crystal, symmetry, system, theory, remark, result
"GeEt4 adsorbed on hydroxylated α-Al2O3(0001), with 15.3 bridging OH per nm²", -, "coverage 0.73 per nm², intact", ωB97M-V//r2SCAN+rVV10, not checked against measurements, adsorption energy (negative if bound) -0.81 eV
"w-GaN:Sc with Sc at 50% of cation sites, located in every other (0001) cation plane", -, "stress-free, Ga24Sc24N48 cell", HSE06 hybrid DFT, not checked against measurements, "ε⊥^S (static, E ⊥ c) 11.23; low-frequency dielectric constant for E ∥ c, clamped cell 12.80"
diamond cubic silicon, "Fd-3m, cubic", Au_i center, DD-RSH-CAM, -, minimum Au–Si interatomic distance in charge state +1 2.42 Å; minimum Au–Si interatomic distance in charge state 0 2.43 Å
"Si0.5Ge0.5(100)-(2×1), with one H on each dimer atom", -, "etch step (*Ge)2(*SiH)GeF + HF(g) → (*Ge)2GeF2 + *SiH2 (HF breaking the Ge-Si dimer bond), 1.22 nm² cell", r2SCAN+rVV10, one random arrangement of the alloy, "germanium-fluorine distance in the transition-state geometry, for the bond that forms 2.17 Å; silicon-hydrogen distance in the transition-state geometry, for the bond that forms 2.07 Å; F-H separation at the saddle point (bond broken in the reaction) 1.01 Å; Ge-Si separation at the saddle point (bond broken in the reaction) 3.15 Å; lower limit of the imaginary vibrational frequency at the transition state 216 1/cm"
gaseous ScI, -, -, PBE0-D3(BJ), a ground state's spin is unsure, "d(Sc-I), centre to ligand 2.637 Å; IAO atomic charge at the Sc centre 0.42 e; Q_Bader of the central Sc 0.68 e"
a free-standing (-101) film of 8 cation layers cut from monoclinic (P21/c) Hf0.5Zr0.5O2, -, "Hf and Zr in alternate planes, with 1 HF taken up on each face per 35 Å² cell", r2SCAN+rVV10, not checked against measurements; sensitive to the arrangement of H; the k-mesh can miss a band edge, energy from the valence band maximum to the vacuum level (average of both surfaces) 7.63 eV; electron affinity averaged over both surfaces 3.23 eV; theoretical band-gap energy (counting any surface states) 4.41 eV
aqueous cleavage of the Si-O bond of Si(CH2Cl)(OH)2-OSiH3 (a cluster model of a low-k film or a silane's monolayer) by water (helped by H3PO4), -, "3 further explicit waters, etchant at 1 mol/L, associative path", ωB97M-V/C-PCM//B3LYP-D4, this method missed its lab check, "overall free-energy barrier ΔG‡ (25 °C, largest climb from the reactants or any earlier minimum) 95.0 kJ mol⁻¹; log10 of the pseudo-first-order Eyring rate constant per bond in s⁻¹ at 25 °C and 1 mol/L etchant -3.9"
Cu2O(100) with 5.6 bridging OH per nm² (a model of copper's native oxide), -, "MoCl5 adsorbed on a full inhibitor layer of butylphosphonic acid (bound by BuPO3H2 + OH* → PC4H10O3* + H2O; 5.6 per nm²), less one molecule per cell,, 1.43 nm² cell", transition-state theory on r2SCAN+rVV10, "not checked against measurements; its electronic state is in doubt; the adsorbed precursor is ionized, so this holds only at about one per cell; the reference layer relaxed to a lower form; with estimated vibrations", "activation energy for molecular desorption from the Arrhenius equation at 400 °C 1.15 eV; base-10 logarithm of the Arrhenius A factor for non-dissociative desorption in s⁻¹ at 400 °C 16.4; log10[k_des,mol (s⁻¹)] at 250 °C 5.3; log10[k_des,mol (s⁻¹)] at 400 °C 7.8; log10[k_des,mol (s⁻¹)] at 550 °C 9.3"
beta-silicon nitride, -, "C_Si center, neutral, 1e20 defects/cm³, averaged over directions", HSE06 (partly with r2SCAN force constants) + T-matrix and Boltzmann transport, the same calculation in r2SCAN missed its lab check; this method makes the pure crystal's conductivity far too high, lattice thermal conductivity κL at 300 K in the mass-only approximation for defect scattering 183 W/mK; κ_lat at 300 K with the defect modeled as a pure force-constant perturbation 164 W/mK
copper dialuminide (CuAl2), "I4/mcm, tetragonal", vanadium incorporated on the aluminum sublattice, PBEsol + defect scattering theory, not checked against measurements; it's magnetic in only some functionals, orientationally averaged specific residual resistivity (dilute limit) 13.9 μΩ cm per at.%
dissociation of gas-phase TiOF2⁺ into TiOF⁺ and F, -, -, ωB97M-V//ωB97X-D3(BJ), not checked against measurements, dissociation energy D_0 2.67 eV
electron-impact ion-pair formation from gas-phase CoI(CO)3 giving Co(CO)3⁺ and I⁻, -, -, B2GP-PLYP-D3(BJ)//ωB97X-D3(BJ), not checked against measurements; a ground state's spin is unsure, 0 K thermochemical threshold energy 6.77 eV
monoclinic HfO2, P21/c, "interstitial B, net spin 0 μB at charge +1 and 1 μB at charge 0", HISS, one charge is never the lowest (negative U); the host also self-traps holes; such values missed their lab check, emission bandwidth at 0 K for hole capture by a center of charge 0 0.66 eV
pristine NiSi(010) in the Pnma setting with b as the smallest lattice parameter, -, "surface Si atom (bonded to 4 Ni and Si, and to O of the adsorbate; 0.1 Å above the adsorbate-free surface's top heavy atom) beside intact adsorbed CO2, coverage 0.89 per nm²", RPBE ΔSCF on r2SCAN+rVV10 geometries, "its lab check passed, but had no case like this; the thin slab distorts; the surface is metastable, as it has a lower form", "Si 2p3/2 binding energy (referenced to the Fermi level, calibrated to one measured line) 99.96 eV; ΔEB(Si 2p3/2) relative to the substrate line 0.28 eV"
amorphous InGaZnO4 of low density (5.53 g/cm³), -, "Zn atom (bonded to 4 O; to 5 O without the defect; 2.61 Å from the defect) at an O vacancy holding one H (charge +1; as H on metal; the missing O was bonded to 1 In, 1 Ga and 2 Zn; nearest metals Ga at 1.9 Å, Zn at 2.0 Å, In at 2.3 Å, Zn at 2.6 Å and Ga at 3.5 Å)", r2SCAN meta-GGA, such values missed their lab check; a learned potential made the glass, C_Q (e²qQ/h) of ⁶⁷Zn -8.5 MHz; EFG asymmetry parameter η 0.19
reaction Ru(cyclo[C(CHCH3)CHCHCHCH])(EtCp)* → Ru(EtCp)* + cyclo[C(CHCH3)CHCHCHCH]* on Al-terminated RuAl(100), -, -, optB88-vdW//rev-vdW-DF2, this method puts whole depositions too far uphill; a bond is so stretched that an adsorbate may be little more than its pieces, "energy change of the surface reaction, each species adsorbed on its own -1.26 eV"
a-SiO2 (4.1 OH/nm²), -, "reaction O-[C4H12NSi]* + MoOCl4 → O-MoCl4(O[C4H12NSi])* at a full inhibitor layer of bis(dimethylamino)dimethylsilane (bound by SiMe2(NMe2)2 + H* → SiC4H12N* + C2H7N; 2.1 per nm²), less one molecule per cell,, 1.45 nm² cell, gas at 10 Pa", transition-state theory on r2SCAN+rVV10, "not checked against measurements; one patch of a glass that a learned potential made; the adsorbed precursor is ionized, so this holds only at about one per cell; the reference layer relaxed to a lower form; the slab has a lower form; with estimated vibrations", log10 of the attempt frequency for reaction from the adsorbed state in s⁻¹ at 400 °C 12.9; base-10 logarithm of the unimolecular rate constant from the adsorbed state in s⁻¹ at 400 °C -3.8
O2 adsorbed on Ir(111) precovered with 1.9 acac per nm², -, "1.61 nm² cell, acac: acetylacetonate", optB88-vdW//rev-vdW-DF2, the same calculation in rev-vdW-DF2 missed its lab check on clean surfaces; an adsorbed state may be short-lived; the clean surface's cell may differ in width, coverage-induced change in adsorption energy from the clean surface (positive if weaker) -0.31 eV
"Si–Ba pair (neutral atoms, isolated)", -, lowest electronic state found, scalar-relativistic r2SCAN, -, energy of the next electron configuration found above the lowest at 1.1 Å separation 0.15 eV; energy of the next electron configuration found above the lowest at 2.2 Å separation 0.27 eV; energy of the next electron configuration found above the lowest at 2.4 Å separation 0.33 eV
silver in place of an ruthenium atom in amorphous Ru50Ta50, -, mean over sites, PBEsol on r2SCAN geometries, the same calculation in r2SCAN missed its lab check; a learned potential made the glass; only 1 site gave a value; sites were chosen for an easy hop of the host's atom, activation energy offset from ruthenium self-diffusion by vacancy hopping (migration energy difference minus vacancy binding energy) -0.62 eV
zinc blende Al0.75Sc0.25N with Ca on 6.25% of the cation sites and compensating vacancies on 2.08% of the N sites, -, "stress-free, one quasi-random Al33Sc12Ca3N47 cell", r2SCAN+rVV10, -, effective coordination number of N 3.8; mean bond length around N 1.945 Å
clean Si-Co-Si trilayer-terminated CoSi2(111), -, "F atom (in FS; bonded to S) of reacted SF4 (split into FS (on Co and Si) and 3 × F (on Si)), coverage 0.91 per nm²", r2SCAN+rVV10, other products may be lower, bond length d(F-S) 1.65 Å; height relative to the topmost heavy atom of the surface before adsorption 2.3 Å
Mo deposition on an Mo(321) substrate by thermal ALD with sequential exposures to Mo(CO)6 and then NH3, -, "doses: 10 Pa for 2 s then 100 Pa for 10 s, with 5 s purges", a mean-field microkinetic model on r2SCAN+rVV10//rev-vdW-DF2 (worse than guessing on published processes), "this model missed its lab check; every site acts as a step edge in the model; the model has no sink for the precursor's carbon, so any that stays limits growth; saturation is unsure, as dense layers rebuild the surface; unlimited, CVD-like growth from an endless supply of gas, with solid C favoured", net Mo loading per cycle at T = 400 °C 3500 atoms/nm²
amorphous InGaZnO_x (In/Ga/Zn molar ratio 1/1/2), -, "O atom (bonded to 1 In, 1 Ga and 2 Zn at 1.88 to 2.28 Å), defect-free, quenched sample 2", HSE06 on r2SCAN geometries, such values missed their lab check; a learned potential made the glass, nuclear quadrupole coupling constant C_Q of ¹⁷O -3.83 MHz
bixbyite indium oxide, "Ia-3, cubic", "Cu_In center, charge -1, spin 1/2, on the In site with 6 O at a mean 2.19 Å, about C2 symmetry, nucleus: In with 6 O at 2.13 to 2.27 Å, 3.41 Å from the atom with the most spin, mean of 2 alike", PBEsol on HSE06 geometries, the isotropic part lacks core polarization, isotropic part of the ¹¹⁵In hyperfine interaction -50.1 MHz; axial hyperfine parameter b for indium-115 (with A∥ = a + 2b) 0.06 MHz
splitting of chemisorbed SiCl2F2 into adsorbed SiClF2 and a chlorine adatom on Si-terminated C54-type TiSi2(111), -, -, RPBE//rev-vdW-DF2, "the reactant is unbound in this method, so this means little", Ea from the adsorbed reactant 0.87 eV
the gas-phase dissociative ionization e⁻ + SiMe(NH2) → SiMe + NH2⁺ + 2 e⁻, -, -, r2SCAN-D4//ωB97X-D3(BJ), not checked against measurements, 0 K thermochemical threshold energy 15.41 eV
the reaction CHC(C)C* → CHCC* + C* on Ru(10-15), -, -, optB88-vdW//rev-vdW-DF2, not checked against measurements, "energy change of the surface reaction, each species adsorbed on its own -1.16 eV"
gaseous Ta(O)Me2, -, name: dimethyloxotantalum, ωB97M-V//ωB97X-D3(BJ), -, Ta 5d component of the MO hosting the attached electron after geometry relaxation of the anion 60 %; Ta 6s component of the MO hosting the attached electron after geometry relaxation of the anion 31 %; proportion of the added electron's orbital lying outside the occupied shells of the free atoms at the optimized anion geometry 5 %; root-mean-square orbital radius r_rms of the excess electron (relaxed anion) 1.9 Å
gas-phase dissociative ionization e⁻ + Zr(NH2)(NMe2) → Zr(NH2) + NMe2⁺ + 2 e⁻, -, -, PBE0-D3(BJ)//ωB97X-D3(BJ), "not checked against measurements; a ground state's spin is unsure; the ion is taken intact, though it has a lower isomer", 0 K thermochemical threshold energy 12.52 eV
single Cu adatom on a pseudomorphic Co overlayer two atomic layers thick on Cu(100), -, -, DFT (PBEsol), the added element's arrangement is assumed, "shortest adatom–Co bond length at the global-minimum site 2.41 Å; adatom height at the lowest-energy site, relative to the outermost atom of the clean surface 1.63 Å; Bader charge at the most stable site -0.08 e; magnitude of the adatom's Hirshfeld magnetic moment (spin only) at the lowest-energy site 0.08 Bohr magnetons"
clean Ge(001)-2×1, -, "reaction GaCl3(g) → GaCl2* + Cl* (dissociative adsorption; the two halves go to opposite ends of two neighbouring dimers) at whichever two nearby dimer atoms give the lowest path (bare Ge and bare Ge), 2.56 nm² cell", transition-state theory on HSE06-D3(BJ)//r2SCAN+rVV10, r2SCAN+rVV10 missed its lab check on barriers; a higher saddle may lie on the way; a lower path may exist, "log10[k(300 °C)/s⁻¹], starting from the adsorbed state 7.5; log10[k(400 °C)/s⁻¹], starting from the adsorbed state 8.2; log10[k(500 °C)/s⁻¹], starting from the adsorbed state 8.7"